Computed values

Q: What does optB88-vdW//r2SCAN+rVV10 give for the reaction Cl* + Hf(MeCp)2Me(OMe) → OMe* + Hf(MeCp)2MeCl (Hf(MeCp)2Me(OMe) = methoxo(methyl)bis(methylcyclopentadienyl)hafnium) on chlorinated monoclinic HfO<sub>2</sub>(-111) slab with a terminal Cl density of 2.3 nm⁻² and a bridging Cl density of 6.9 nm⁻² (A = 1.31 nm² per cell) (remark: not checked against measurements; includes the strain of a crowded layer)?
A: The E(adsorbed products) − E(separated reactants) is -1.15 eV, the E(separated products) − E(separated reactants) is -0.39 eV and the by-product desorption energy is 0.76 eV.

Q: What does transition-state theory on HSE06-D3(BJ)//r2SCAN+rVV10 give for the reaction O-H* + HfCl4 → O-HfCl3* + HCl at a full inhibitor layer of butylphosphonic acid (bound by BuPO3H2 → PC4H10O3* + H*; 2.8 per nm²), less one molecule per cell, on wurtzite-structure (B4) CoO(0001) with 5.7 bridging OH per nm², standing in for the native oxide of cobalt (at a gas pressure of 10 Pa, in a 1.40 nm² simulation cell) (remark: not checked against measurements; a surface atom is drawn up, over an unknown barrier; from a constrained structure, not a true saddle; the separated products may be too high; with estimated vibrations)?
A: The log10 of the net rate per site in s⁻¹ at 150 °C, ignoring competing reactions is -8.8, the log10 of the net rate per site in s⁻¹ at 250 °C, ignoring competing reactions is -4.6 and the log10 of the net rate per site in s⁻¹ at 350 °C, ignoring competing reactions is -1.8.

Task: estimate the optB88-vdW//r2SCAN+rVV10 result for tricarbonyl(trimethylenemethane)ruthenium adsorbed on a full inhibitor layer of pyridine (bound by pyridine → pyridine*; 1.9 per nm²), less one molecule per cell, on amorphous-like RuO<sub>2</sub> layer on Ru(0001) with 3.8 surface OH per nm² (modelling Ru's native oxide) (A = 1.57 nm² per cell) (remark: not checked against measurements; its electronic state is in doubt; one patch of a glass that a learned potential made).
Answer: molecular E<sub>ads</sub>, negative for exothermic adsorption -1.19 eV

Task: estimate the transition-state theory on rev-vdW-DF2//r2SCAN+rVV10 result for the reaction Ru(EtCp)(dmpd) → C14H19Ru* + H* (by C-H scission, on the surface's metal atoms; Ru(EtCp)(dmpd) = (2,4-dimethylpentadienyl)(ethylcyclopentadienyl)ruthenium) on clean c-TaN(100), distorted (at a gas pressure of 10 Pa, in a 1.54 nm² simulation cell) (remark: this method missed its lab check on sticking probabilities; a higher saddle may lie on the way; a structure isn't fully relaxed; its electronic state is in doubt; other bonds change too; the ideal slab's distortion is peculiar to this cell).
Answer: log10 of the reverse rate constant in s⁻¹ at 250 °C 5.1 and log10 of the fraction of impinging molecules that react at 250 °C 0.0

Task: estimate the transition-state theory on rev-vdW-DF2//r2SCAN+rVV10 result for the reaction C4H11OSi* → CH2* + C3H9OSi* at a full inhibitor layer of methoxytrimethylsilane (bound by SiMe3(OMe) → SiC4H11O* + ½ H2; 2.5 per nm²) on bare (0001) face of ruthenium (A = 1.57 nm² per cell) (remark: r2SCAN+rVV10 missed its lab check on layers' densities and losses; an unconfirmed saddle; faster ways of decomposing weren't searched; some of the layer's molecules broke further as it was packed; the product can fall back, so it assumes a further step that takes 1 s; the products may lie far above their lowest places; with estimated vibrations).
Answer: log10 of the net rate per site in s⁻¹ at 150 °C, ignoring competing reactions 6.9, log10 of the net rate per site in s⁻¹ at 250 °C, ignoring competing reactions 5.6, log10 of the net rate per site in s⁻¹ at 350 °C, ignoring competing reactions 4.7 and log10 of the net rate per site in s⁻¹ at 450 °C, ignoring competing reactions 4.0

Q: What does transition-state theory on optB88-vdW//r2SCAN+rVV10 give for H2O adsorbed on a full inhibitor layer of ethanol (bound by EtOH + OH* → C2H5O* + H2O; 4.7 per nm²) on amorphous Ta2O5 with 4.7 OH per nm² (1.27 nm² cell, gas at 10 Pa) (remark: r2SCAN+rVV10 missed its lab check on layers' densities and losses; one patch of a glass that a learned potential made; the slab has a lower form)?
A: The common logarithm of the fraction of sites occupied by the intact molecule at equilibrium at 250 °C, disregarding reactions is -6.3.

Q: What does transition-state theory on rev-vdW-DF2//r2SCAN+rVV10 give for the reaction Mo(CO)6 → Mo(CO)5* + CO* at a full inhibitor layer of CF3COOH (bound by CF3COOH → C2O2F3* + ½ H2; 5.6 per nm²) on pristine (100) surface of TiN (at a gas pressure of 10 Pa, in a 1.78 nm² simulation cell) (remark: not checked against measurements; a surface atom is drawn up, over an unknown barrier; from a constrained structure, not a true saddle; with estimated vibrations)?
A: The Arrhenius activation energy E<sub>a</sub> with the adsorbed state as initial state, T = 250 °C is 4.94 eV, the log10[k(250 °C)/s⁻¹] for the adsorbed precursor state reacting is -36.9 and the log10 of the fraction of impinging molecules that react at 250 °C is -52.0.

Q: What does rev-vdW-DF2//r2SCAN+rVV10 give for the reaction CH3O3S* → CH3O2S* + O* at a full inhibitor layer of methanesulfonic acid (bound by MeSO3H → CH3SO3* + ½ H2; 5.9 per nm²) on bare (110) face of molybdenum (A = 1.54 nm² per cell) (remark: r2SCAN+rVV10 missed its lab check on layers' densities and losses)?
A: The activation barrier is 1.11 eV.

Q: What does transition-state theory on r2SCAN+rVV10 (no better than guessing on published processes) give for the initial uptake of tricarbonyl(trimethylenemethane)ruthenium with no inhibitor on Si(100)-(2×1), with one NH2 and one H on each dimer, and every NH2 on the same side of the row versus amorphous SiO2 with 4.1 OH per nm² (precursor gas at 10 Pa) (remark: this method missed its lab check on sticking probabilities; first steps on ideal surfaces, not a film's selectivity; one patch of a glass that a learned potential made; the limits are for a further step that takes 1 s or no time; the reference surface relaxed to a lower form; the slab has a lower form; this approach missed its lab check on selectivity)?
A: The lower limit of log10 of the uptake rate on nitrided Si over that on SiO<sub>2</sub> at 150 °C is -11.1, the lower limit of log10 of the uptake rate on nitrided Si over that on SiO<sub>2</sub> at 250 °C is -9.2, the lower limit of log10 of the uptake rate on nitrided Si over that on SiO<sub>2</sub> at 350 °C is -7.4, the upper bound of log10(r<sub>N</sub>-Si/r_SiO<sub>2</sub>) at 150 °C is -5.5, the upper bound of log10(r<sub>N</sub>-Si/r_SiO<sub>2</sub>) at 250 °C is -2.9 and the upper bound of log10(r<sub>N</sub>-Si/r_SiO<sub>2</sub>) at 350 °C is -0.3.

Task: estimate the rev-vdW-DF2//r2SCAN+rVV10 result for the reaction [C4H9S]* + Ru(EtCp)2 → EtCp* + [C4H9S]Ru(EtCp) (Ru(EtCp)2 = bis(ethylcyclopentadienyl)ruthenium) at a full inhibitor layer of butanethiol (bound by BuSH + NH2* → C4H9S* + NH3; 3.4 per nm²) on Si(100)-(2×1), with one NH2 and one H on each dimer, and every NH2 on the same side of the row (1.18 nm² cell) (remark: not checked against measurements; from a constrained structure, not a true saddle).
Answer: ΔE<sub>TS</sub> (vs. separated reactants) 4.23 eV and activation barrier from the adsorbed state 4.85 eV

Task: estimate the transition-state theory on optB88-vdW//r2SCAN+rVV10 result for the reaction MoO2Cl2 → MoO2Cl* + Cl* at a full inhibitor layer of acetic acid (bound by AcOH → C2H3O2* + ½ H2; 6.7 per nm²) on bare (111) face of copper (at a gas pressure of 10 Pa, in a 1.48 nm² simulation cell) (remark: not checked against measurements; from a constrained structure, not a true saddle; the inhibitors move aside, over an unknown barrier; the top may be a constrained point on the way into the layer; with estimated vibrations).
Answer: log10[k(400 °C)/s⁻¹] for the adsorbed precursor state reacting 8.1 and log10 of the reverse rate constant in s⁻¹ at 400 °C 6.5

Task: estimate the RPBE//r2SCAN+rVV10 result for the reaction C5H15N2Si* → CH3* + C4H12N2Si* at a full inhibitor layer of tris(dimethylamino)(methyl)silane (bound by SiMe(NMe2)3 → SiC5H15N2* + C2H6N*; 1.3 per nm²) on bare (110) face of tungsten (A = 1.48 nm² per cell) (remark: r2SCAN+rVV10 missed its lab check on layers' densities and losses; the products may lie far above their lowest places).
Answer: energy of reaction to the adsorbed products 0.82 eV

Q: What does rev-vdW-DF2//r2SCAN+rVV10 give for the reaction MoO2Cl2 → MoO2Cl* + Cl* on clean NiSi(010) facet (space group No. 62 in the Pnma setting, shortest lattice vector b) (A = 1.13 nm² per cell) (remark: r2SCAN+rVV10 missed its lab check on barriers; a higher saddle may lie on the way; a structure isn't fully relaxed; includes a rearrangement of the surface; its electronic state is in doubt; the adsorbed molecule has a nearly broken bond; the path was followed in a higher electronic state; the saddle may be that of another motion; the slab has a lower form)?
A: The activation barrier from the adsorbed state is 1.34 eV.

Q: What does r2SCAN+rVV10 give for the reaction Ge-H* + SiCl4 → Ge-Cl* + SiHCl3 on H-capped germanium (100)-(2×1) surface, one H on each atom of the dimers (A = 1.28 nm² per cell) (remark: this method missed its lab check on barriers)?
A: The activation barrier from the adsorbed state is 1.49 eV and the ΔE<sub>TS</sub> (vs. separated reactants) is 1.16 eV.

Q: What does r2SCAN+rVV10 give for the reaction C2H5O* + H2O → EtOH + OH* at a full inhibitor layer of ethanol (bound by EtOH → C2H5O* + H*; 5.1 per nm²) on bare C54-TiSi2(001) (1.57 nm² cell) (remark: the reference surface relaxed to a lower form; the saddle may be that of another motion; the slab has a lower form; the surface rearranged as it relaxed)?
A: The q<sub>Bader</sub> of the reacting Ti atom at the transition state is 1.49 e and the q<sub>Bader</sub> of the reacting H atom at the transition state is 0.62 e.

Task: estimate the transition-state theory on r2SCAN+rVV10 (no better than guessing on published processes) result for the initial uptake of tetrakis(dimethylamido)hafnium with no inhibitor on bare Rh(111) versus amorphous HfO2 with 6.7 OH per nm² (precursor at 10 Pa) (remark: this method missed its lab check on sticking probabilities; first steps on ideal surfaces, not a film's selectivity; one patch of a glass that a learned potential made; this approach missed its lab check on selectivity; uptake on Rh(111) may be too high).
Answer: base-10 logarithm of the uptake rate on Rh(111) relative to HfO<sub>2</sub> at 150 °C 0.0, base-10 logarithm of the uptake rate on Rh(111) relative to HfO<sub>2</sub> at 250 °C 0.0 and base-10 logarithm of the uptake rate on Rh(111) relative to HfO<sub>2</sub> at 350 °C 0.0

Q: What does transition-state theory on r2SCAN+rVV10 give for the reaction [C4H9O3P]H* + MoO2Cl2 → [C4H9O3P]MoO2Cl* + HCl at a full inhibitor layer of butylphosphonic acid (bound by BuPO3H2 → PC4H10O3* + ½ H2; 4.8 per nm²) on bare Pt(111) (1.67 nm² cell, gas at 10 Pa) (remark: not checked against measurements; with estimated vibrations)?
A: The Arrhenius activation energy E<sub>a</sub> with the adsorbed state as initial state, T = 400 °C is 0.95 eV, the log10 of the attempt frequency for reaction from the adsorbed state in s⁻¹ at 400 °C is 13.2, the log10[k(400 °C)/s⁻¹] for the adsorbed precursor state reacting is 6.1 and the log10 of the fraction of impinging molecules that react at 400 °C is -6.0.

Task: estimate the transition-state theory on rev-vdW-DF2//r2SCAN+rVV10 result for the reaction O-H* + Ru(EtCp)2 → O-Ru(EtCp)* + EtCpH (Ru(EtCp)2 = bis(ethylcyclopentadienyl)ruthenium) at a full inhibitor layer of aniline (bound by aniline + OH* → C6H6N* + H2O; 3.3 per nm²) on (0001) facet of hexagonal La<sub>2</sub>O<sub>3</sub> bearing 10.0 hydroxyl (OH) groups per square nanometer (at a gas pressure of 10 Pa, in a 1.20 nm² simulation cell) (remark: not checked against measurements; from a constrained structure, not a true saddle; the slab has a lower form; the surface has many forms, and lower ones may exist; with estimated vibrations).
Answer: log10[k(250 °C)/s⁻¹] for the adsorbed precursor state reacting -40.9

Task: estimate the transition-state theory on HSE06-D3(BJ)//r2SCAN+rVV10 result for the reaction Hf(NEtMe)4 → Hf(NEtMe)3* + NEtMe* (Hf(NEtMe)4 = tetrakis(ethylmethylamido)hafnium) on a-InGaZnO<sub>4</sub> with an OH site density of 6.9 sites/nm² (at a gas pressure of 10 Pa, in a 2.33 nm² simulation cell) (remark: r2SCAN+rVV10 missed its lab check on sticking probabilities; a higher saddle may lie on the way; a lower path may exist; includes a rearrangement of the surface; one patch of a glass that a learned potential made; the adsorbed molecule has a nearly broken bond; the slab has a lower form; with estimated vibrations).
Answer: log10[k(250 °C)/s⁻¹] for the adsorbed precursor state reacting 2.6

Q: What does ωB97M-V//r2SCAN+rVV10 give for tricarbonyl(trimethylenemethane)ruthenium adsorbed on a full inhibitor layer of 1,3-diisopropylimidazol-2-ylidene (bound by IiPr + H* → C9H17N2*; 0.7 per nm²) on methylated a-SiO<sub>2</sub> (SiOCH model) with 2.8 Si-CH<sub>3</sub> and 1.4 OH per nm² (A = 1.45 nm² per cell) (remark: not checked against measurements; one patch of a glass that a learned potential made; the slab may have a lower form)?
A: The molecular E<sub>ads</sub>, negative for exothermic adsorption is -0.60 eV.

Task: estimate the ωB97M-V//r2SCAN+rVV10 result for the reaction O-H* + HfCl4 → O-HfCl3* + HCl on GaN(0001), with OH on three in four of the top Ga atoms and H2O on the rest (1.05 nm² cell) (remark: r2SCAN+rVV10 missed its lab check on barriers; a lower path may exist; includes a surface proton's move; other bonds change too; the polar slab has an unscreened field; the slab has a lower form).
Answer: activation barrier from the adsorbed state 0.31 eV

Q: What does r2SCAN+rVV10 give for the reaction C5H13O3Si* + H2O → C5H14O3Si + OH* at a full inhibitor layer of trimethoxy(propyl)silane (bound by Si(nPr)(OMe)3 + H* → SiC5H13O2* + CH4O; 2.0 per nm²) on a-WO<sub>3</sub> with 4.1 OH/nm² (W native oxide model) (A = 1.46 nm² per cell) (remark: one patch of a glass that a learned potential made)?
A: The H–O separation at the saddle point for the bond that forms is 1.17 Å, the O–W separation at the saddle point for the bond that forms is 2.04 Å, the d<sub>TS</sub>(O–H) of the bond cleaved in the reaction is 1.19 Å and the lower bound on the magnitude of the imaginary vibrational frequency at the transition state is 520 cm^-1.

Task: estimate the transition-state theory on r2SCAN+rVV10 result for the reaction Mo(NtBu)2(NMe2)* + H2 → MoH(NtBu)(NHtBu)(NMe2)* on hydroxylated monoclinic ZrO2(-111), with 4.5 bridging OH per nm², carrying the product of O-H* + Mo(NtBu)2(NMe2)2 → O-Mo(NtBu)2(NMe2)* + HNMe2 (1.33 nm² cell, gas at 10 Pa) (remark: not checked against measurements; with estimated vibrations).
Answer: log10 of the attempt frequency for reaction from the adsorbed state in s⁻¹ at 250 °C 10.4 and log10[k(250 °C)/s⁻¹] for the adsorbed precursor state reacting -5.8

Task: estimate the transition-state theory on r2SCAN+rVV10 result for bis(ethylcyclopentadienyl)ruthenium adsorbed on pristine (110) surface of NiAl (at a gas pressure of 10 Pa, in a 0.92 nm² simulation cell) (remark: not checked against measurements; crowded by its periodic images).
Answer: common logarithm of the fraction of sites occupied by the intact molecule at equilibrium at 250 °C, disregarding reactions -4.6